Computed values

r2SCAN+U with independent particles and r2SCAN+U's gap, at long wavelengths gives NiTe2O5 [Pnma] an independent-particle birefringence Δn in the long-wavelength limit of 0.138 and a zero-frequency IPA refractive index n(0) of 2.21. r2SCAN predicts that Mn2ZnGa [P4/mmm] has a calculated electronic band gap of 0.00 eV. BSE on r2SCAN predicts that Na<sub>2</sub>MgZrP<sub>2</sub>O<sub>12</sub>S [Cc, no. 9] has a P K-edge linear dichroism of 0.65 Mb and a BSE core-exciton binding energy of the first P K-edge peak of -1.1 eV. r2SCAN+rVV10 predicts that Pd<sub>5</sub>Te (palladium telluride) [C2/m, no. 12] has a volume per atom of 16.0 A^3/atom.